r2SCAN+rVV10//rev-vdW-DF2 run on the reaction CH2CHCHC* → CHCHCHC* + H* on Pt(111) (remark: not checked against measurements) finished: reaction energy (each species adsorbed separately) = 0.23 eV